Simulation summary

- ordered Hf0.5Zr0.5O2 [Pc, No. 7], Ta atom occupying a Hf lattice site complexed with an Al atom occupying a Zr lattice site, polar orthorhombic phase, Hf and Zr in alternate (001) planes, charge +1, spin 1/2, about C1 symmetry, nucleus: Zr with 7 O at 2.04 to 2.48 Å, 2.48 Å from the atom with the most spin: DD-PBE0 on HSE06 geometries (remark: not checked against measurements; a lower, rearranged state exists) quadrupole coupling eQVzz/h of ⁹¹Zr -38.2 MHz
- baddeleyite (zirconium dioxide), Ga atom occupying a Zr lattice site complexed with a F atom occupying an O lattice site, charge +1, spin 1/2, on the O site with 3 Zr at a mean 2.09 Å, about C1 symmetry, nucleus: Zr with 7 O at 2.03 to 2.30 Å, 2.3 Å from the atom with the most spin: r2SCAN on HSE06 geometries (remark: a lower, rearranged state exists) quadrupole coupling eQVzz/h of ⁹¹Zr -27.6 MHz, net spin on the atom (in its Voronoi cell) -0.012 electrons